## Si2H6 adsorbed on fluorinated bixbyite Y2O3(111) with 3.1 bridging F per nm², molecular adsorption, coverage 0.52 nm⁻²
r²SCAN+rVV10 results
shortest bond from adsorbate Si to surface Y: 3.17 Å
shortest bond from adsorbate H to surface Y: 2.42 Å
shortest bond from adsorbate Si to surface O: 1.79 Å
largest adsorption-induced change in Si-H bond length: 0.076 Å
largest change in Si-Si bond length on adsorption: 0.029 Å